Q: What does r2SCAN meta-GGA give for Al₆Au₅Y₃ (Pmmn, #59)?
A: The free-carrier plasma frequency is 3.02 eV, the rms electron group velocity at EF is 4.10 ×10⁵ m/s, the ρλ is 25.7 ×10⁻¹⁶ Ω m², the lowest free-carrier plasma energy is 1.53 eV, the largest principal plasma frequency is 4.34 eV and the resistivity–mean free path product along the best axis is 13.6 ×10⁻¹⁶ Ω m².